First-principles data

crystal; space group; case; theory; remark; formation energy from the elements [eV/atom]
Sn2Se; P63/mmc; -; PBEsol; -; -0.16
AlGaS3; Pmm2; -; HSE06; -; -0.99
orthorhombic vanadium sulfide VS3; Cmcm, no. 63; -; HSE06+D3(BJ); "not the ground state; doubtful: a missing or small moment may come from starting with too little spin, or none"; -0.80
tetragonal GeMgSe2; P4/mmm, no. 123; -; r2SCAN+rVV10; -; -0.81
tetragonal Hf3O8Si; I-42m, no. 121; -; PBEsol; -; -3.36
monoclinic cesium calcium tin oxide Cs2CaSnO4; P2/m, no. 10; -; PBEsol+D3(BJ); doubtful: it includes the strain energy of another functional's geometry; -2.02
cubic zinc carbide Zn4C; Pm-3m, no. 221; -; r²SCAN; -; 0.60
orthorhombic Ta-Sn compound TaSn2; Fddd, no. 70; -; r2SCAN+D3(BJ)-ATM; -; -0.02
rhombohedral FeSb3Te4Y8; R-3m, no. 166; -; GAM; doubtful: it includes the strain energy of another functional's geometry; -0.49
rhombohedral Cd3PbS2Se2; R3m, no. 160; -; PET-OMat-S (machine-learned potential); -; -0.55
orthorhombic bismuth indium oxide BiInO3; Pcca, no. 54; -; MS1; -; -1.35
trigonal W-Ta-Co-Cu compound WTa3Co7Cu; P3m1, no. 156; -; PBEsol; -; -0.14
monoclinic Pt2S2SeTe; P21/m, no. 11; -; rev-vdW-DF2; -; -0.39
monoclinic yttrium gallium aluminum nitride Y4GaAlN6; C2/m, no. 12; -; MS2; doubtful: it includes the strain energy of another functional's geometry; -1.29
cubic Hf-Ir compound HfIr7; Fm-3m, no. 225; -; MS2; doubtful: it includes the strain energy of another functional's geometry; -0.36
Ti3Cu2Al; P4/mmm; -; r2SCAN+rVV10; -; -0.19
V3CrC4; P4/mmm; -; r²SCAN; -; -0.38
monoclinic Nb-Ta-Pt-Al compound NbTa4PtAl2; Pm, no. 6; -; mBEEF; -; -0.38
orthorhombic barium calcium cadmium arsenide BaCaCd4As4; Cmmm, no. 65; -; r²SCAN; -; -0.62
monoclinic N2PbSiTi4; P2/m, no. 10; -; r²SCAN; -; -1.07
orthorhombic C6H2I2N2O; P212121, no. 19; -; r2SCAN+rVV10; doubtful: it includes the strain energy of another functional's geometry; 0.15
Mn6Al5Ge; Cmmm; -; SOGGA; doubtful: it includes the strain energy of another functional's geometry; -0.21
monoclinic PtS2Te2Ti; P2/m, no. 10; -; vdW-DF-cx; -; -0.76
rhombohedral Al3BGaN5; R3m, no. 160; -; PET-OMAD-S (machine-learned potential); -; -1.08
monoclinic PtS2Se2Ta; C2/m, no. 12; -; LDA; doubtful: it includes the strain energy of another functional's geometry; -0.61
Ca5Mg4Al; P4/mmm; -; PET-OMAD-S (machine-learned potential); -; -0.11
monoclinic strontium bismuth niobium oxide Sr2BiNbO6; C2/m, no. 12; -; OFR2; -; -2.57
monoclinic sodium chromium hafnium telluride NaCrHfTe4; Cm, no. 8; -; LAK; doubtful: it includes the strain energy of another functional's geometry; -0.73
rhombohedral AsMo3P2; R32, no. 155; R32 chemical order, 42% hetero-pairs; WC; doubtful: it includes the strain energy of another functional's geometry; -0.55
monoclinic tantalum selenide TaSe2; P21/c, no. 14; -; MS0; -; -0.56
tetragonal Sr-Zn compound Sr4Zn; I4/mmm, no. 139; -; HSE06; -; -0.04
tetragonal Y-Mn-Ti-Sn compound YMnTiSn2; I-4m2, no. 119; -; AM05; doubtful: it includes the strain energy of another functional's geometry; -0.26